At the r2SCAN ΔSCF on HSE06 geometries level, an O atom (bonded to 3 Si at 1.82 to 1.83 Å; 5.0 Å from the defect's centre; 3.3 Å into the amorphous SiO2 from the interface) at an O vacancy (charge +2; 0.5 Å into the monoclinic HfO2 from the interface) in a stack of monoclinic-phase (001) HfO2 on top of a-SiO2 (remark: atoms' shifts narrowly missed their lab check; one small model of the interface; atoms move off their sites; not converged with the cell's size) shows a core-level O 1s binding-energy shift (relative to the same atom without the defect) of 2.55 eV.
According to r2SCAN ΔSCF, the O atom (of those within 4 Å) whose 1s level changes most at an O vacancy (charge 0) in amorphous phase of In-Ga-Zn-O with 3:1:1 cation stoichiometry (remark: not checked against measurements; a learned potential made the glass; some sites may ionize in a larger cell; some sites include a lasting rearrangement of the glass) has a core-level O 1s binding-energy shift (relative to its element's mean in the defect-free film, mean over 16 sites) of 0.17 eV, a core-level O 1s binding-energy shift (relative to its element's mean in the defect-free film, lowest of 16 sites) of -0.55 eV, a core-level O 1s binding-energy shift (relative to its element's mean in the defect-free film, highest of 16 sites) of 0.83 eV, a scatter (1σ) of the core-level O 1s binding-energy shift (over 16 sites) of 0.42 eV, a core-level O 1s binding-energy shift (relative to its element's mean in the defect-free film, mean over the 3 sites where it's bonded to 3 In) of -0.39 eV and a core-level O 1s binding-energy shift (relative to its element's mean in the defect-free film, mean over the 3 sites where it's bonded to 3 In and 1 Ga) of 0.57 eV.
At the RPBE ΔSCF on r2SCAN+rVV10 geometries level, an O atom (bonded to C; one of 4 alike) of intact adsorbed Mo(CO)6 on Ir(111), with a quarter layer of O in fcc hollows (2×2) (coverage 0.98 per nm²) (remark: not checked against measurements; partly dissociated, with a bond stretched by over 18%; at best metastable, as a reacted form is lower; a bond of the surface opens) shows a core-level O 1s binding-energy shift (relative to O bonded to C in gaseous hexacarbonylmolybdenum, after adding the adsorbate-free surface's work function) of -1.63 eV.
At the r2SCAN ΔSCF level, an O atom (bonded to 4 Al at 1.79 to 2.16 Å; 3.9 Å into the amorphous Al2O3 from the electrode's outer plane) in a stack of amorphous Al2O3 between TiN(001) electrodes with 5.2 more O per nm² (remark: atoms' shifts narrowly missed their lab check; one small model of the interface; the stack has a lower, rebuilt form; the shift's zero is unsure by a few tenths of an eV) shows a core-level O 1s binding-energy shift (relative to the mean line 3 to 5.5 Å from the metal in the amorphous Al2O3) of 1.02 eV.
At the r2SCAN ΔSCF level, an O atom (neighbours Zn at 1.94 Å (which has 4 O), In at 2.03 Å (5 O), In at 2.08 Å (3 O); 3.32 Å from the defect) at interstitial H (charge -1; as H on metal; nearest metals In at 1.7 Å, Zn at 2.8 Å, Ga at 3.6 Å and Ga at 3.8 Å) in low-density a-InGaZnO4 model with ρ = 4.75 g·cm⁻³ (remark: not checked against measurements; a learned potential made the glass; usually not the lowest form at this charge; without the cell's charged background, about 0.2 eV higher per unit of positive charge) shows a core-level O 1s binding-energy shift (relative to its element's mean in the defect-free film) of -0.59 eV.
According to HSE06 ΔSCF, an O atom (bonded to 2 Si at 1.62 Å with an angle of 124°; 3.3 Å from the defect's centre; 5.0 Å into the amorphous SiO2 from the interface) at an O vacancy (charge 0; 5.2 Å into the amorphous SiO2 from the interface) in a stack of SiO2-covered Si(001) (model #2) (remark: atoms' shifts narrowly missed their lab check; one small model of the interface) has a core-level O 1s binding-energy shift (relative to the mean line inside the amorphous SiO2 without the defect) of 0.03 eV.
At the PBEsol ΔSCF on HSE06 geometries level, an O atom (bonded to 3 Al at 1.82 to 1.89 Å; 1.9 Å into the amorphous Al2O3 from the interface) in a stack of Al2O3 (amorphous) on (11-20) ZnO (remark: atoms' shifts narrowly missed their lab check; one small model of the interface; includes this model's interface dipole) shows a core-level O 1s binding-energy shift (relative to the mean line inside the ZnO) of 0.42 eV, an initial-state part of the O 1s shift (relative to the mean line inside the ZnO) of -0.67 eV and a final-state (screening) part of the O 1s shift (relative to the mean line inside the ZnO) of 1.09 eV.
According to PBEsol ΔSCF on r2SCAN+rVV10 geometries, an O atom (in C5H7O2; bonded to C, and to Al of the surface; accepting an H bond from O; one of 2 alike) of reacted acetylacetone (enol) (split into C5H7O2 (on Al) and H (on O)) on clean (0001)-oriented α-Al2O3 surface (surface coverage 0.73 nm⁻²) (remark: not checked against measurements; other products may be lower) has a core-level O 1s binding-energy shift (relative to O bonded to C in gaseous Hacac) of 0.16 eV.
At the HSE06 ΔSCF on r2SCAN+rVV10 geometries level, an O atom (in a molecule with no bond to the surface; bonded to H and C; accepting an H bond from O, donating an H bond to O) of intact adsorbed EtOH on α-cristobalite SiO2(101) surface with 2.4 OSi(CH3)3 and 2.4 OH groups per nm² (surface coverage 0.61 nm⁻²) (remark: not checked against measurements; one of several forms of this termination) shows a core-level O 1s binding-energy shift (relative to O bonded to H and C in gaseous EtOH) of -1.24 eV.
According to HSE06 ΔSCF on r2SCAN geometries, interstitial H paired with interstitial H (H_i–H_i) in α-SnO (charge +2, atom: O with 1 H at 0.99 Å, 3 Sn at 2.21 to 2.72 Å and 1 O at 2.72 Å, 1.0 Å from the defect) (remark: such values missed their lab check) has a core-level O 1s binding-energy shift (relative to the perfect crystal) of 1.89 eV.
According to r2SCAN ΔSCF, an O atom (of a hydroxyl; neighbours Ga at 1.85 Å (which has 4 O), In at 2.14 Å (3 O); H at 0.992 Å; 0.99 Å from the defect) at interstitial H (charge -1; as a hydroxyl; nearest metals Ga at 2.3 Å, In at 2.5 Å, In at 2.8 Å, In at 3.1 Å and In at 3.4 Å) in amorphous InGaO_x (In/Ga = 1/1) (remark: a learned potential made the glass; metals trap two of the electrons, and in HSE06 such forms are almost never as stable as charge +1; includes a lasting rearrangement of the glass; without the cell's charged background, about 0.2 eV higher per unit of positive charge) has a core-level O 1s binding-energy shift (relative to its element's mean in the defect-free film) of 0.91 eV.
At the HSE06 ΔSCF on r2SCAN geometries level, an O atom (of a hydroxyl; neighbours Ga at 1.92 Å (which has 5 O), Zn at 2.07 Å (5 O); H at 0.971 Å; 0.97 Å from the defect) at interstitial H (charge -1; as a hydroxyl; nearest metals Ga at 2.4 Å, Zn at 2.5 Å, Zn at 2.5 Å, In at 2.6 Å and Ga at 2.8 Å) in amorphous In-Ga-Zn oxide (In:Ga:Zn = 1:2:1) (remark: a learned potential made the glass; metals trap two of the electrons, and in HSE06 such forms are almost never as stable as charge +1; without the cell's charged background, about 0.2 eV higher per unit of positive charge) shows a core-level O 1s binding-energy shift (relative to its element's mean in the defect-free film) of 1.30 eV.